First-principles data

Task: estimate the DFT-r2SCAN result for NbMn₄Pt₁₅ (P4/mmm, tetragonal).
Answer: nearest neighbours (Mn–Pt) 2.74 Å, nearest neighbours (Pt–Pt) 2.76 Å and nearest neighbours (Nb–Pt) 2.77 Å

Q: What does DFT-r2SCAN give for ScTiZn₆ (P-6m2, hexagonal)?
A: The nearest neighbours (Zn–Zn) is 2.68 Å, the nearest neighbours (Ti–Zn) is 2.73 Å and the nearest neighbours (Sc–Zn) is 2.76 Å.

Task: estimate the DFT-r2SCAN result for MgZn₆Ga₂ (Immm, orthorhombic).
Answer: nearest neighbours (Zn–Zn) 2.51 Å, nearest neighbours (Zn–Ga) 2.61 Å and nearest neighbours (Mg–Zn) 2.88 Å

Task: estimate the r2SCAN+U+rVV10 result for C12H14MnN4O14 (P-1).
Answer: nearest neighbours (O–H) 0.97 Å, nearest neighbours (C–H) 1.08 Å, nearest neighbours (O–N) 1.23 Å, nearest neighbours (C–O) 1.25 Å, nearest neighbours (C–N) 1.36 Å and nearest neighbours (Mn–O) 2.11 Å

Task: estimate the DFT-r2SCAN result for CaAu2In2 (Pnma).
Answer: nearest neighbours (Au–In) 2.69 Å and nearest neighbours (Ca–Au) 3.14 Å

Q: What does r2SCAN+rVV10 give for C₂H₇NO₃S (P2₁/c, monoclinic)?
A: The nearest neighbours (H–N) is 1.02 Å, the nearest neighbours (C–H) is 1.09 Å and the nearest neighbours (O–S) is 1.46 Å.

Q: What does r2SCAN+U give for CeTiO₃Cl (C2/m, monoclinic)?
A: The nearest neighbours (Ti–O) is 1.86 Å, the nearest neighbours (Ce–O) is 2.25 Å and the nearest neighbours (Ce–Cl) is 3.03 Å.

Task: estimate the DFT-r2SCAN result for Ag₄SbSe (P4/mmm, tetragonal).
Answer: nearest neighbours (Ag–Se) 2.80 Å and nearest neighbours (Ag–Sb) 2.84 Å

Task: estimate the r2SCAN+rVV10 result for KAgHfTe₃ (P2₁/m, monoclinic).
Answer: nearest neighbours (Ag–Te) 2.77 Å, nearest neighbours (Hf–Te) 2.82 Å and nearest neighbours (K–Te) 3.49 Å

Task: estimate the DFT-r2SCAN result for Ca4CuGa3 (Pmm2).
Answer: nearest neighbours (Cu–Ga) 2.46 Å, nearest neighbours (Ga–Ga) 2.66 Å, nearest neighbours (Ca–Cu) 3.01 Å and nearest neighbours (Ca–Ga) 3.08 Å

Task: estimate the r2SCAN+rVV10 result for RbTl₂(CO₃)₂ (P-1, triclinic).
Answer: nearest neighbours (C–O) 1.27 Å, nearest neighbours (Tl–O) 2.33 Å and nearest neighbours (Rb–O) 2.85 Å

Q: What does r2SCAN+U give for Mn₃W(PO₄)₆ (R3, rhombohedral)?
A: The nearest neighbours (P–O) is 1.51 Å, the nearest neighbours (Mn–O) is 1.87 Å and the nearest neighbours (W–O) is 1.88 Å.

Q: What does r2SCAN+rVV10 give for Cs₂Ce₂PaSe₆ (C2/m, monoclinic)?
A: The nearest neighbours (Pa–Se) is 2.87 Å, the nearest neighbours (Ce–Se) is 2.98 Å and the nearest neighbours (Cs–Se) is 3.62 Å.

Task: estimate the r2SCAN+U result for Sr₃MnNb₂O₉ (P-3m1, trigonal).
Answer: nearest neighbours (Nb–O) 1.91 Å, nearest neighbours (Mn–O) 2.11 Å and nearest neighbours (Sr–O) 2.83 Å

Q: What does DFT-r2SCAN give for AgZn₅ (P-62m, hexagonal)?
A: The nearest neighbours (Zn–Zn) is 2.68 Å and the nearest neighbours (Ag–Zn) is 2.73 Å.

Task: estimate the DFT-r2SCAN result for ScZr₂Ni₂ (C2/m, monoclinic).
Answer: nearest neighbours (Ni–Ni) 2.58 Å, nearest neighbours (Sc–Ni) 2.59 Å and nearest neighbours (Zr–Ni) 2.66 Å